Calculated properties

Calculations on Ta at the W Σ3 (111) symmetric tilt GB with [1-10] tilt axis (bcc) (one solute atom per 0.70 nm²) with r2SCAN meta-GGA (remark: not checked against measurements) yield a surface segregation energy from a substitutional site in bulk W, solute at its most stable site on either fracture surface (negative if bound) of -0.14 eV.